Formula  Space group  Theory  Remark  Formation energy referenced to the Pmmm phases of PtHg$_4$Cu$_3$ and PtAg$_4$Cu$_3$ [meV/atom]
PtAg$_3$HgCu$_3$  #47  SevenNet-0 (machine-learned potential)  doubtful: the cell and its end members may not have kept one structure  2.433